Calculated properties

r2SCAN+rVV10 with HSE06 band edges predicts that interstitial Au in 1T-HfS2 (P-3m1) (remark: a lower state may be missing; a further charge may be stable) has a most positive stable charge of 3 e and a lowest stable charge state of 0.00 e.
r2SCAN on HSE06 geometries gives an Al substitutional on B neighboring a Be substitutional on B (Al_B–Be_B) in hexagonal BN (at the measured lattice, charge +1, spin 1, about C1 symmetry, nucleus: B with 3 N at 1.42 to 1.44 Å, 1.42 Å from the atom with the most spin) (remark: in a test radical the isotropic part was over 25% off the all-electron value) an isotropic ¹¹B hyperfine coupling constant of -13.4 MHz and a b(¹¹B) (A∥ = a + 2b) of 1.76 MHz.
TASK on r2SCAN geometries gives rhombohedral InGaZnO4 (R3m) with Ta substituting for 11.1% of the Ga (1.4×10²¹ dopants per cm³) (gallium and zinc occupying different crystal layers, neutral dopant superlattice, r2SCAN cell parameters of the undoped host, site symmetry m (Cs), SOC excluded) (remark: not checked against measurements; another form is close in energy, and other methods may prefer it) a mean energy of the third-lowest Ta d level in the conduction band (above the valence band edge) of 5.24 eV, a bottom of the third-lowest Ta d level in the conduction band (above the valence band edge) of 5.04 eV, a top of the third-lowest Ta d level in the conduction band (above the valence band edge) of 5.45 eV, a filling of the third-lowest Ta d level in the conduction band of 0.0 % and a share on Ta of the third-lowest Ta d level in the conduction band of 55 %.
DFT (PBEsol) gives Co (P63/mmc) (in uniaxial strain normal to (11-20), lateral lattice held) (remark: past the first instability in PBEsol) a dilatation at 48% applied strain in tension of 48.0 %, a dilatation at 49.5% applied strain in tension of 49.5 %, a dilatation at 50.2% applied strain in tension of 50.2 %, a dilatation at 51% applied strain in tension of 51.0 %, a dilatation at 54% applied strain in tension of 54.0 % and a dilatation at 57% applied strain in tension of 57.0 %.